DFT results

Crystal, Space group, Case, Theory, Remark, Result
rutile stannic oxide, "P4₂/mnm, No. 136", "Cr substituting for Sn, charge +1, spin 1/2, about D2h symmetry", PBEsol on HSE06 geometries, the ground state is unsure, integrated spin density summed over all Cr sites 1.11 electrons; integrated spin density summed over all O sites -0.16 electrons; integrated spin density summed over all Sn sites 0.05 electrons
anatase (titania), -, "Cr substituting for Ti, q = -1, S = 3/2, near-D2d symmetry", HSE, -, integrated spin density summed over all Cr sites 2.80 electrons; integrated spin density summed over all O sites 0.12 electrons; integrated spin density summed over all Ti sites 0.08 electrons
monoclinic ZrO2, P21/c, "Cr on Zr's site, charge -1, spin 3/2, about C1 symmetry", HSE, -, integrated spin density summed over all Cr sites 2.89 electrons; integrated spin density summed over all O sites 0.08 electrons; integrated spin density summed over all Zr sites 0.03 electrons